When rhombohedral W2CGe [R3m] is calculated with HSE06 hybrid DFT, the near-Fermi-level density of states (DOS, window half-width ≈ 0.2 eV) is 0.413 states/eV per atom and the Fermi-surface average of vF is 6.241 10⁵ m/s.
When tetragonal Y3Rh2Ag [P4/mmm] (ε_biax = +1.5% in the (001) plane, all other strains zero) is calculated with r2SCAN meta-GGA (remark: doubtful), the near-Fermi-level density of states (DOS, window half-width ≈ 0.2 eV) is 0.719 states/eV per atom and the E(ε) − E(0) is 6.331 meV/atom.
When YScCu [I4mm] is calculated with DFT (PBEsol), the near-Fermi-level density of states (DOS, window half-width ≈ 0.2 eV) is 1.434 states/eV per atom, the Fermi-surface average of vF is 1.760 10⁵ m/s, the Hill shear modulus is 31.36 GPa, the Young's modulus (Voigt–Reuss–Hill average) is 81.02 GPa, the elastic tensor component C11 is 98.63 GPa and the elastic tensor component C12 is 50.54 GPa.
We ran r2SCAN meta-GGA on orthorhombic LaYGaSi [Amm2] and found that its near-Fermi-level density of states (DOS, window half-width ≈ 0.2 eV) is 0.747 states/eV per atom, its Fermi-surface average of vF is 2.804 10⁵ m/s, its ħω_p (directional average) is 3.044 eV and its direction-averaged ρλ is 19.08 10⁻¹⁶ Ω m².
We ran HSE06 hybrid DFT on tetragonal Ag2Zn [I4/mmm] and found that its near-Fermi-level density of states (DOS, window half-width ≈ 0.2 eV) is 0.243 states/eV per atom and its Fermi-surface average of vF is 13.34 10⁵ m/s.
When NbAu [Pmma] is calculated with r2SCAN meta-GGA, the near-Fermi-level density of states (DOS, window half-width ≈ 0.2 eV) is 0.672 states/eV per atom, the Fermi-surface average of vF is 4.826 10⁵ m/s, the ħω_p (directional average) is 5.290 eV and the direction-averaged ρλ is 9.739 10⁻¹⁶ Ω m².
When trigonal CsLiZnF6 [P312] (lattice fixed to that of CsLiHgF6) is calculated with DFT (PBEsol), the near-Fermi-level density of states (DOS, window half-width ≈ 0.2 eV) is 1.492 states/eV per atom.
When V3AuCu [I4mm] is calculated with DFT (PBEsol), the near-Fermi-level density of states (DOS, window half-width ≈ 0.2 eV) is 0.820 states/eV per atom, the Hill shear modulus is 65.38 GPa, the Young's modulus (Voigt–Reuss–Hill average) is 176.6 GPa, the elastic tensor component C11 is 267.6 GPa, the elastic tensor component C12 is 161.3 GPa and the elastic tensor component C13 is 158.1 GPa.
We ran WC on HfW2VC4 [P4/mmm] and found that its near-Fermi-level density of states (DOS, window half-width ≈ 0.2 eV) is 0.458 states/eV per atom.
When tetragonal Hg2SnGeAs4 [I-42m] is calculated with r2SCAN+SOC, the near-Fermi-level density of states (DOS, window half-width ≈ 0.2 eV) is 0.088 states/eV per atom.
When NbV2Si6 [C222] is calculated with DFT (PBEsol), the near-Fermi-level density of states (DOS, window half-width ≈ 0.2 eV) is 0.512 states/eV per atom, the Hill shear modulus is 150.2 GPa, the Young's modulus (Voigt–Reuss–Hill average) is 355.0 GPa, the polycrystalline Poisson's ratio ν (Hill average) is 0.182, the isotropic aggregate VP is 8.704 km s⁻¹ and the polycrystalline shear wave velocity is 5.428 km s⁻¹.
When monoclinic Ag2Cu3Al2 [C2/m] (-3% strain applied along the [001] axis) is calculated with DFT (PBEsol) (remark: doubtful: it relaxed to a cell whose proportions differ from the given one's by over 8%), the near-Fermi-level density of states (DOS, window half-width ≈ 0.2 eV) is 0.252 states/eV per atom, the E(ε) − E(0) is -0.096 meV/atom and the uniaxial stress σ (positive in tension) is 0.566 GPa.
We ran DFT-LDA on Pt3Pd2Cu [P-3m1] and found that its near-Fermi-level density of states (DOS, window half-width ≈ 0.2 eV) is 1.572 states/eV per atom.
We ran r2SCAN+SOC on tetragonal LaAu2ZnAl [I-4m2] and found that its near-Fermi-level density of states (DOS, window half-width ≈ 0.2 eV) is 0.613 states/eV per atom.
We ran SCAN on orthorhombic Y2Fe4Si3Ge [Amm2] (ε_biax = +2.4% in the (001) plane, all other strains zero) and found that its near-Fermi-level density of states (DOS, window half-width ≈ 0.2 eV) is 0.725 states/eV per atom.
When tetragonal Sr2IrCoSi2 [P-4m2] is calculated with r2SCAN meta-GGA, the near-Fermi-level density of states (DOS, window half-width ≈ 0.2 eV) is 0.500 states/eV per atom.
When cubic Tl2VF6 [Fm-3m] (+0.8% strain applied along the [111] axis) is calculated with r2SCAN meta-GGA (remark: doubtful: the cells may be in different spin or electronic states, so their differences needn't come from the stated change), the near-Fermi-level density of states (DOS, window half-width ≈ 0.2 eV) is 0.592 states/eV per atom, the largest on-site spin moment is 0.872 μB and the E(ε) − E(0) is -8.436 meV/atom.
When V5Mo [P-3m1] is calculated with HSE06 hybrid DFT, the near-Fermi-level density of states (DOS, window half-width ≈ 0.2 eV) is 0.906 states/eV per atom.
We ran r2SCAN meta-GGA on tetragonal Pd7In [I4/mmm] (+3% strain applied along the [100] axis) and found that its near-Fermi-level density of states (DOS, window half-width ≈ 0.2 eV) is 1.154 states/eV per atom, its E(ε) − E(0) is 2.447 meV/atom and its uniaxial stress σ (positive in tension) is 1.860 GPa.
When MnGa2Al6 [P-62m] is calculated with HSE06 hybrid DFT (remark: doubtful), the near-Fermi-level density of states (DOS, window half-width ≈ 0.2 eV) is 0.232 states/eV per atom.
We ran MS1 on orthorhombic CaMgAgAuZn [C222_1] and found that its near-Fermi-level density of states (DOS, window half-width ≈ 0.2 eV) is 0.444 states/eV per atom.
When orthorhombic ordered Hf0.25Zr0.75 [Pmm2] is calculated with sX-LDA, the near-Fermi-level density of states (DOS, window half-width ≈ 0.2 eV) is 0.763 states/eV per atom.
We ran optPBE-vdW on Si3CGe2 [I-4m2] (-1.2% uniaxial strain along [110]) and found that its near-Fermi-level density of states (DOS, window half-width ≈ 0.2 eV) is 0.055 states/eV per atom, its E(ε) − E(0) is 1.084 meV/atom and its uniaxial stress σ (positive in tension) is -1.585 GPa.
We ran rVV10 on monoclinic Zr2SSe2Te [Pm] (+1.6% strain applied along the [001] axis) and found that its near-Fermi-level density of states (DOS, window half-width ≈ 0.2 eV) is 0.123 states/eV per atom, its E(ε) − E(0) is 1.908 meV/atom and its uniaxial stress σ (positive in tension) is 1.391 GPa.
When orthorhombic Mn3Co [Pmmm] is calculated with PBEsol+SOC, the near-Fermi-level density of states (DOS, window half-width ≈ 0.2 eV) is 1.540 states/eV per atom and the largest on-site spin moment is 0.001 μB.
When Mg2ScSn [P4/mmm] (at 4 GPa) is calculated with r2SCAN meta-GGA, the near-Fermi-level density of states (DOS, window half-width ≈ 0.2 eV) is 0.338 states/eV per atom and the Fermi-surface average of vF is 6.902 10⁵ m/s.
When tetragonal YZn2Ge [P4/mmm] is calculated with AM05, the near-Fermi-level density of states (DOS, window half-width ≈ 0.2 eV) is 0.286 states/eV per atom and the Fermi-surface average of vF is 8.930 10⁵ m/s.
When tetragonal ZrTiZnIn [P4mm] is calculated with TPSS, the near-Fermi-level density of states (DOS, window half-width ≈ 0.2 eV) is 0.934 states/eV per atom and the Fermi-surface average of vF is 2.529 10⁵ m/s.
When tetragonal Sc5RuAl4 [P4/mmm] is calculated with HSEsol, the near-Fermi-level density of states (DOS, window half-width ≈ 0.2 eV) is 0.299 states/eV per atom.
When orthorhombic Ti2Mo2CN [Imm2] is calculated with optB88-vdW, the near-Fermi-level density of states (DOS, window half-width ≈ 0.2 eV) is 0.742 states/eV per atom.
We ran r2SCAN meta-GGA on tetragonal LaCu2Ge2 [I4/mmm] and found that its near-Fermi-level density of states (DOS, window half-width ≈ 0.2 eV) is 0.277 states/eV per atom, its ħω_p (directional average) is 4.995 eV, its intraband plasma energy for polarisation parallel to the basal plane is 4.903 eV, its free-carrier plasma energy in the c direction is 5.174 eV, its direction-averaged ρλ is 15.63 10⁻¹⁶ Ω m² and its ρλ figure of merit for basal-plane transport is 16.96 10⁻¹⁶ Ω m².
We ran r2SCAN+SOC on cubic TiFeCoSi [F-43m] and found that its near-Fermi-level density of states (DOS, window half-width ≈ 0.2 eV) is 0.405 states/eV per atom, its largest on-site spin moment is 0.750 μB and its highest atom-resolved orbital moment mL in absolute value is 0.010 μB.